Calculated properties

| crystal | symmetry | functional | formation energy [eV per atom] |
|---|---|---|---|
| Nb2 Ni1 O6 | No. 60 | PBE+U | -2.6 |